- As4BeCdGe2 (space group I-4), neutral arsenic-on-cadmium antisite defect, calculated in a cell of 32 atoms: DFT-r2SCAN calculated occupied-unoccupied gap 0.000 eV
- SrV2O5 (space group P21/m): DFT-HSE06 calculated occupied-unoccupied gap 3.348 eV, maximum local spin moment 0.774 μB